strained cells' stresses (r²SCAN+rVV10) predicts that rhombohedral TlInSe₂ (space group R3m) (temperature: 300, bands: hse06, carriers: electrons, doping: 19) has a longitudinal elastic constant supplied to AMSET of 78 GPa.
strained cells' stresses (r²SCAN) gives Co3RhSn3Ge3Te6 (space group R-3) (temperature: 300, bands: hse06, carriers: electrons, doping: 19) a longitudinal elastic constant supplied to AMSET of 160 GPa.
strained cells' stresses (r²SCAN+rVV10) gives orthorhombic KGaSb₄ (space group Pnma) (temperature: 600, bands: hse06, carriers: electrons, doping: 19) a longitudinal elastic constant supplied to AMSET of 51 GPa.
strained cells' stresses (r²SCAN+rVV10) gives CaLa2Te4 (space group I-42d) a longitudinal elastic constant supplied to AMSET of 82 GPa.
strained cells' stresses (r²SCAN) predicts that tetragonal Cu₂AuVSe₄ (space group P4̄2c) has a longitudinal elastic constant supplied to AMSET of 65 GPa.
strained cells' stresses (r²SCAN+rVV10) predicts that NaBiTe2 (space group Fd-3m) (temperature: 600, bands: hse06, carriers: holes, doping: 19) has a longitudinal elastic constant supplied to AMSET of 60 GPa.
strained cells' stresses (r²SCAN) gives monoclinic SrPt₂As₂ (space group P2₁/c) (temperature: 600, bands: hse06, carriers: electrons, doping: 19) a longitudinal elastic constant supplied to AMSET of 134 GPa.
strained cells' stresses (r²SCAN+rVV10) predicts that hexagonal Si₂Te₃ (space group P6₁22) has a longitudinal elastic constant supplied to AMSET of 30 GPa.